Calculated properties

When a Σ27(115) copper grain boundary with sulfur replacing the host atom at the spacious site is calculated with PET-MAD (a learned potential), the segregation energy per defect is 0.0200 eV, the grain boundary energy (GBE) is 0.79 J/m² and the grain-boundary free volume is 1.25 Å.